- solid Rh(C5Me5)(cod), molecular crystal, SG P21/c, 4 f.u./primitive cell, hypothetical packing modeled on the Co analog: PBE0-D4//rev-vdW-DF2 (remark: the same calculation in rev-vdW-DF2 missed its lab check on differences between like compounds; melting and decomposition are ignored; this method overstates metal-organics' vapor pressures, on average over tenfold; a very soft mode may overstate the entropy and pressure) log10 of the vapor pressure in Pa (25 °C) 0.4, log10 of the vapor pressure in Pa (75 °C) 2.7, log10 of the vapor pressure in Pa (125 °C) 4.4, log10 of the vapor pressure in Pa (175 °C) 5.7, sublimation temperature at a vapor pressure of 1 Torr 335 K
- isolated neutral Co–Br diatomic system, lowest electronic state found, classical scattering, repulsive part of the potential, vs. center-of-mass energy: scalar-relativistic ωB97M-V (remark: not checked against measurements) momentum-transfer cross section (at 100 eV) 3.69 Å², momentum-transfer cross section (at 300 eV) 2.34 Å², momentum-transfer cross section (at 1000 eV) 1.28 Å², momentum-transfer cross section (at 3000 eV) 0.648 Å²
- gas-phase dissociative electron attachment e⁻ + SnH(vinyl) → Sn(vinyl) + H⁻: r2SCAN-D4//ωB97X-D3(BJ) (remark: not checked against measurements) thermochemical threshold energy at 0 K 1.87 eV
- splitting of a free TeHCl molecule into neutral TeH and Cl fragments: ωB97M-V//ωB97X-D3(BJ) (remark: not checked against measurements) bond dissociation energy at 0 K 2.46 eV
- clean C54-TiSi2(001), Si atom (in SiH2; bonded to 2 H, and to 2 Si and Ti of the surface) of reacted SiH2Cl2 (split into SiH2 (on Si and Ti) and 2 × Cl (on Ti)), surface coverage 0.64 nm⁻²: RPBE ΔSCF on r2SCAN+rVV10 geometries (remark: not checked against measurements; the thin slab distorts; the surface is metastable, as it has a lower form; other products may be lower) core-level Si 2p3/2 binding-energy shift (relative to Si bonded to 2 H and 2 Cl in gaseous SiH2Cl2, after adding the adsorbate-free surface's work function) -5.59 eV
- an O vacancy in amorphous In-Ga-Zn oxide (In:Ga:Zn = 2:3:1), 174-atom sample no. 5: r2SCAN + transition-state theory (remark: a learned potential made the glass; not checked against measurements) activation energy of the defect's diffusivity (charge +2, 100 to 400 °C) 1.32 eV, log10 of the diffusivity's Arrhenius prefactor in cm²/s (charge +2, 100 to 400 °C) -2.1
- electron-induced loss of a singly charged fluorine cation from gas-phase ClO2F leaving neutral ClO2 and 2 free electrons: r2SCAN-D4//ωB97X-D3(BJ) (remark: not checked against measurements) thermochemical threshold energy at 0 K 19.75 eV
- gas-phase dissociative ionization e⁻ + Me2SO → CH3SO + CH3⁺ + 2 e⁻, parent molecule: dimethyl sulfoxide: r2SCAN-D4//ωB97X-D3(BJ) (remark: not checked against measurements) thermochemical threshold energy at 0 K 12.14 eV
- aqueous reaction with reactants NH2OH and Si(OH)3(OSiH3) and products Si(OH)3(ONH2) and SiH3(OH), undissociated solutes at 1 mol L⁻¹ in pure water, no explicit solvent molecules: r2SCAN-D4/SMD//B3LYP-D4 (remark: checked against only a few measurements) Gibbs energy of reaction at 25 °C 17.8 kJ/mol
- bimolecular gas-phase exchange HfCl4 + SiH2I2 → HfCl3I + SiH2ClI: ωB97M-V//ωB97X-D3(BJ) (remark: not checked against measurements) activation enthalpy at 298 K (from separated reactants, singlet path) 79.7 kJ/mol
- gaseous ZrCl3(O2CH), name: trichloro(formato)zirconium: r2SCAN-D4//ωB97X-D3(BJ) (remark: not checked against measurements) vertical ionization energy 10.87 eV, adiabatic ionization energy 10.38 eV, vertical electron affinity 1.03 eV, adiabatic electron affinity 1.39 eV, anion vertical detachment energy 1.85 eV
- Si-Si bond cleavage in SiH(SiH3)F-SiH3 (a cluster model of silicon) by OH⁻ in aqueous solution, extra explicit waters: 3, etchant: 1 M, mechanism: associative: r2SCAN-D4/SMD//B3LYP-D4 (remark: this method missed its lab check) Gibbs energy of the reactant complex relative to the separated reactants (25 °C) 33.9 kJ/mol, Gibbs energy of the first intermediate relative to the separated reactants (adduct, 25 °C) -13.1 kJ/mol, Gibbs energy of the second transition state relative to the separated reactants (Si-Si breaks, 25 °C) 7.7 kJ/mol, Gibbs energy of the second intermediate relative to the separated reactants (with the bond broken and a new group on the center, 25 °C) -2.0 kJ/mol, Gibbs energy of the product complex relative to the separated reactants (25 °C) -108.5 kJ/mol
- indium gallium zinc oxide (InGaZnO4) (P2/m, No. 10), hydrogen–vacancy complex (H(i)–V(O)), Ga and Zn ordered in rows, charge +1, on the O site with 2 Ga at 1.88 to 2.15 Å and 2 Zn at 1.97 Å, atom: Zn with 4 O at 1.96 to 2.20 Å, 2.0 Å from the defect: DFT-r2SCAN Bader charge of Zn (ground state) 1.27 e, change in the Bader charge of Zn (from the perfect crystal) -0.06 e
- the reaction AlH* → Al* + H* on Al/Rh-terminated RhAl(110): rev-vdW-DF2 (remark: this method puts whole depositions too far uphill) reaction energy (each species adsorbed separately) -0.04 eV
- pre-reaction complex of the gas-phase protolysis WOF4 + N2H4 → WO(NH2NH)F3 + HF, spin singlet: PW6B95-D3(BJ)//ωB97X-D3(BJ) (remark: not checked against measurements) enthalpy at 298 K relative to the separated reactants -105.4 kJ/mol
- low quartz (silicon dioxide), interstitial iridium, lowest-energy structure taken separately for each charge: DFT-HSE06 (remark: the supercell may bias an open shell's anisotropy; not checked against measurements) slope of the formation energy with tensile biaxial strain in the (001) plane (charge +1, Fermi level at the valence band top) -83 meV/%, slope of the formation energy with tensile strain under uniaxial stress along [100] (charge +1, Fermi level at the valence band top, minimum over orientations) -48 meV/%, slope of the formation energy with tensile strain under uniaxial stress along [100] (charge +1, Fermi level at the valence band top, maximum over orientations) -24 meV/%
- amorphous HfO2, reaction Hf-O + NH3 → Hf-NH2 + H-O of one molecule with one Hf-O bond, at one 3.55 Å bond picked for a low transition state, with the attacked Hf bonded to 6 O, and the leaving O to 3 Hf at angles of 85°, 95° and 126° to the bond: r2SCAN+rVV10 (remark: a learned potential made the glass; other bonds change too; counted from a lower form of the glass) zero-point correction to the energy of the molecule beside the bond before it reacts (relative to the free gas and the empty glass) 0.10 eV
- sinoite (disilicon dinitride oxide), copper-on-silicon substitution, charge -2, spin 1/2, about C1 symmetry, nucleus: N with 2 Si at 1.65 Å and 1 Cu at 1.96 Å, 1.96 Å from the atom with the most spin: DD-PBE0 on HSE06 geometries isotropic ¹⁴N hyperfine coupling a 21.0 MHz, axial ¹⁴N hyperfine coupling b (A∥ = a + 2b) 2.94 MHz, quadrupole coupling eQVzz/h of ¹⁴N -1.58 MHz, net spin on the atom (in its Voronoi cell) 0.051 electrons
- alpha-aluminium oxide, interstitial rhodium, charge -1, atom: Al with 5 O at 1.77 to 2.13 Å and 1 Rh at 2.20 Å, 2.1 Å from the defect: PBEsol ΔSCF on r2SCAN geometries (remark: such values missed their lab check, which had only other elements) core-level Al 2p binding-energy shift (relative to the perfect crystal) -1.23 eV
- aqueous conversion of [Cu(NH3)(H2O)2]⁺ (distorted T-shaped, singlet) to [Cu(NH3)(H2O)3]⁺ (tetrahedral, singlet), H₂O(l) used to balance the equation: r2SCAN-D4/SMD//B3LYP-D4 with no outer waters (remark: not checked against measurements) standard Gibbs energy change at 25 °C 10.8 kJ/mol
- gaseous Nb(NtBu)Br3, name: tribromo(tert-butylimido)niobium: ωB97M-V without VV10//ωB97X-D3(BJ) dipole moment 3.05 D
- isolated neutral Sr–Sn diatomic system, lowest-lying state found, rV(r)/(Z_1Z_2) in atomic units: scalar-relativistic r2SCAN (remark: not checked against measurements) screening function (0.3 Å apart) 0.122, screening function (0.35 Å apart) 0.0979, screening function (0.4 Å apart) 0.0778, screening function (0.45 Å apart) 0.0620, screening function (0.5 Å apart) 0.0505, screening function (0.6 Å apart) 0.0350
- a regular Si-Si bond with added N near the interface of nitrided SiO2 on Si(001), 1.2 Å into the Si from interface 1: DFT-r2SCAN (remark: one site in one model; not checked against measurements) binding energy (positive if bound) relative to a free N atom (charge 0 before and after) 5.02 eV, binding energy (positive if bound) relative to a free N atom (Fermi level at the VBM of Si) 5.02 eV, binding energy (positive if bound) relative to a free N atom (Fermi level at mid-gap of Si) 5.21 eV, binding energy (positive if bound) relative to a free N atom (Fermi level at the CBM of Si) 5.59 eV
- the gas-phase dissociative ionization e⁻ + Y(OH)3 → Y(OH)2⁺ + OH + 2 e⁻: CCSD(T)//ωB97X-D3(BJ) (remark: not checked against measurements) thermochemical threshold energy at 0 K 11.05 eV